First-principles data

| Compound | Symmetry | Case | Theory | D(E) averaged from about 0.2 eV below to about 0.2 eV above E_F [states/eV per atom] |
|---|---|---|---|---|
| rhombohedral CSi₃ | R3̄m | - | r2SCAN+rVV10 | 0.179 |
| cubic SrInF₆ | Fm3̄m | cell parameters taken from CaInF₆ | r2SCAN+D3(BJ) | 1.783 |